1. polar orthorhombic (Pca21) HfO2 with Si on 3.12% of the cation sites and uncompensated vacancies on 3.12% of the O sites, stress-free, one quasi-random Hf31SiO62 cell: DFT (LDA) (remark: not checked against measurements) calculated E$_{gap}$ (counting any defect levels) 1.10 eV
2. gas-phase reaction TeH(tBu) → TeH2 + Me2C=CH2: PBE0-D3(BJ) (remark: not checked against measurements) heat of reaction at 298 K (ΔH, negative if exothermic) 86.8 kJ/mol, reaction entropy ΔS$_{r}$ (298 K, 1 bar) 157 J/(mol K)